Calculated properties

Compound & Case & Functional & Remark & Result \\
\hline
Al(CH$_{3}$)$_{3}$Cl* + NiCl* → Al(CH$_{3}$)$_{2}$Cl* + Ni(CH$_{3}$)Cl* step on the (110) surface of NiAl with mixed Al/Ni termination & - & harmonic transition-state theory on RPBE//rev-vdW-DF2 & the path may rise further; only an estimate, as no saddle converged & 200 °C forward rate constant per site at unit coverages, log10(k/s⁻¹) 8.0; 300 °C forward rate constant per site at unit coverages, log10(k/s⁻¹) 8.9; 400 °C forward rate constant per site at unit coverages, log10(k/s⁻¹) 9.6; log10 k$_{b}$ (s⁻¹ per site, unit coverages) at 300 °C 2.8 \\
cleavage of the In–P bond by HF in water for the In(OH)$_{2}$(H$_{2}$O)-PH$_{2}$ cluster model of InP & plus 3 explicit H2O, etchant conc. 1 M, route beginning with attachment of the incoming group to the metal & LC-ωPBE-D3(BJ)/SMD//B3LYP-D4 & this method missed its lab check; includes the metal's uptake of water; the metal may hold too few waters & Gibbs energy change ΔG for forming the prereaction complex from the separated reactants at 25 °C -17.1 kJ mol⁻¹; free energy ΔG at 25 °C of the first activated complex, for transfer of H, taking the separated reactants as zero 35.5 kJ mol⁻¹; Gibbs energy of the first intermediate relative to the separated reactants (with the bond whole and no new group other than water on the metal, 25 °C) 2.5 kJ/mol; free energy of intermediate 2, with the bond unbroken and a new non-aqua ligand on the metal centre, relative to the isolated reactants at 25 °C -8.4 kJ mol⁻¹; Gibbs free energy of TS3 (In-P bond cleavage) relative to the separated reactants at 25 °C 5.2 kJ mol⁻¹; G(product complex) − G(separated reactants) at 25 °C -2.9 kJ mol⁻¹ \\
wurtzite Al$_{0.67}$Sc$_{0.33}$N alloyed with Gd at 16.7% of the cation sites & zero stress, one Al$_{24}$Sc$_{16}$Gd$_{8}$N$_{48}$ special quasirandom structure (SQS), single-domain & PBEsol & not checked against measurements & elastic constant C$_{11}$ 239 GPa; elastic constant C$_{12}$ 143 GPa; elastic constant C$_{13}$ 126 GPa; elastic constant C$_{33}$ 158 GPa; elastic constant C$_{44}$ 86 GPa \\
amorphous In-Ga-Zn-O (In:Ga:Zn = 1:3:2) & O atom (bonded to 2 Ga and 2 Zn; 3.96 Å from the defect) at an O vacancy holding one H (charge -1; as H on metal; the missing O was bonded to 1 In, 1 Ga and 2 Zn; nearest metals Zn at 1.4 Å, Ga at 1.6 Å, Zn at 2.3 Å, In at 2.4 Å and Ga at 3.4 Å) & r2SCAN & such values missed their lab check; a learned potential made the glass; it may ionize in a larger cell; metals trap two of the electrons, and in HSE06 such forms are almost never as stable as charge +1 & ¹⁷O quadrupolar coupling constant C_Q 1.27 MHz; quadrupole asymmetry parameter η 0.80 \\